Computed values

B2PN (P-4m2, tetragonal), under biaxial strain of -0.8% in the (001) plane | r²SCAN | directional harmonic mean hole mass ⟨1/mh*⟩⁻¹ 0.268 m_e | energy difference ΔE with respect to the unstrained lattice 1.940 meV atom⁻¹ | avg. in-plane stress (+ = tension) -4.216 GPa
LaBiAl2O6 (I-42m, tetragonal), ε_[100] = +0.75%, uniaxial | PBEsol | directional harmonic mean hole mass ⟨1/mh*⟩⁻¹ 1.270 m_e | energy difference ΔE with respect to the unstrained lattice 0.488 meV atom⁻¹ | uniaxial stress (tension positive) 2.190 GPa
LaYGa2O6 (Fm-3m, cubic) | PBE | directional harmonic mean hole mass ⟨1/mh*⟩⁻¹ 0.789 m_e
GeS, sheet, on the lattice of GeSe | r2SCAN+rVV10 | directional harmonic mean hole mass ⟨1/mh*⟩⁻¹ 0.285 m_e
ordered Sn0.2Si0.8C (I-4, tetragonal) | PBE | directional harmonic mean hole mass ⟨1/mh*⟩⁻¹ 0.481 m_e
CaPbZr2O6 (I-42m), on the lattice of SrPbZr2O6 | RPBE | directional harmonic mean hole mass ⟨1/mh*⟩⁻¹ 1.484 m_e
InZnSiN3 (Cc, monoclinic), under biaxial strain of +2.4% in the (001) plane | r²SCAN (remark: doubtful) | directional harmonic mean hole mass ⟨1/mh*⟩⁻¹ 0.908 m_e
HfAuAl (F-43m, cubic) | PBEsol (remark: doubtful) | directional harmonic mean hole mass ⟨1/mh*⟩⁻¹ 0.256 m_e
LaPtSb (F-43m, cubic) | WC | directional harmonic mean hole mass ⟨1/mh*⟩⁻¹ 0.094 m_e
ordered MoSe1.5Te0.5 (P3m1, trigonal), under biaxial strain of -2.4% in the (0001) plane | PBE+D3(BJ) (remark: doubtful) | directional harmonic mean hole mass ⟨1/mh*⟩⁻¹ 1.839 m_e
BaSrZr2O6 (P4/mmm) | PBE (remark: doubtful) | directional harmonic mean hole mass ⟨1/mh*⟩⁻¹ 1.235 m_e
PbGe4STe4 (R3m, rhombohedral) | LDA | directional harmonic mean hole mass ⟨1/mh*⟩⁻¹ 0.341 m_e
ZrGe2SiO8 (Imm2, orthorhombic), at 4 GPa | PBE | directional harmonic mean hole mass ⟨1/mh*⟩⁻¹ 1.570 m_e
CaMgCl4 (C2/m, monoclinic) | PBE+D3(BJ) | directional harmonic mean hole mass ⟨1/mh*⟩⁻¹ 1.279 m_e | GH 10.73 GPa | Hill Young's modulus EH 27.13 GPa
ordered Hf0.5Zr0.5O2 (P-4m2, tetragonal), +1.12% [110]/[001] shear strain | PW91 (remark: doubtful) | directional harmonic mean hole mass ⟨1/mh*⟩⁻¹ 1.301 m_e
Ag3PS3 (R3c, rhombohedral), using the Ag3AsS3 cell parameters | MS2 | directional harmonic mean hole mass ⟨1/mh*⟩⁻¹ 0.641 m_e
Pb2ZrTiO6 (P4/mmm, tetragonal) | PBE | directional harmonic mean hole mass ⟨1/mh*⟩⁻¹ 0.458 m_e
HfP2S6 (Fdd2, orthorhombic), under biaxial strain of -0.5% in the (001) plane | TPSS | directional harmonic mean hole mass ⟨1/mh*⟩⁻¹ 1.618 m_e
Li2Nb2O3S3 (R3) | PBEsol | directional harmonic mean hole mass ⟨1/mh*⟩⁻¹ 0.529 m_e
CdI2, ultrathin sheet | r²SCAN (remark: doubtful) | directional harmonic mean hole mass ⟨1/mh*⟩⁻¹ 0.710 m_e
ordered Sn0.5Si0.5O2 (P21, monoclinic), ε_[001] = +1.5%, uniaxial | r²SCAN (remark: doubtful) | directional harmonic mean hole mass ⟨1/mh*⟩⁻¹ 5.115 m_e
ordered Ge0.5Si0.5O2 (C2, monoclinic) | PBE (remark: doubtful) | directional harmonic mean hole mass ⟨1/mh*⟩⁻¹ 3.347 m_e
Sr2TiHfO6 (I4/m) | PBEsol (remark: doubtful) | directional harmonic mean hole mass ⟨1/mh*⟩⁻¹ 1.899 m_e
chalcopyrite MgGeP2 | GLLB-SC | directional harmonic mean hole mass ⟨1/mh*⟩⁻¹ 0.322 m_e
PbFCl-type LaOI (P4/nmm, tetragonal) | PBE (remark: doubtful) | directional harmonic mean hole mass ⟨1/mh*⟩⁻¹ 0.769 m_e
Al2NP (P-6m2, hexagonal) | LDA | directional harmonic mean hole mass ⟨1/mh*⟩⁻¹ 1.172 m_e
Al4Te2SeS (P3m1, trigonal), ε_[1-100] = -1%, uniaxial | GLLB-SC | directional harmonic mean hole mass ⟨1/mh*⟩⁻¹ 0.345 m_e
HfZrSn2O8 (Pm) | PBEsol (remark: doubtful) | directional harmonic mean hole mass ⟨1/mh*⟩⁻¹ 7.468 m_e
MgZnSi2N4 (Pc, monoclinic), uniaxially strained by +2.4% along [010], zero transverse strain | vdW-DF2 | directional harmonic mean hole mass ⟨1/mh*⟩⁻¹ 1.206 m_e
ordered CdS0.5Se0.5 (I212121, orthorhombic), under biaxial strain of -2% in the (001) plane | r²SCAN | directional harmonic mean hole mass ⟨1/mh*⟩⁻¹ 0.291 m_e | energy difference ΔE with respect to the unstrained lattice 3.413 meV atom⁻¹ | avg. in-plane stress (+ = tension) -0.935 GPa
ZnIn2Te4 (I-4, tetragonal), at 6 GPa | r²SCAN | directional harmonic mean hole mass ⟨1/mh*⟩⁻¹ 0.204 m_e
Mg4CBr4 (I4/mmm, tetragonal), at 1.5 GPa | PBE (remark: doubtful) | directional harmonic mean hole mass ⟨1/mh*⟩⁻¹ 0.405 m_e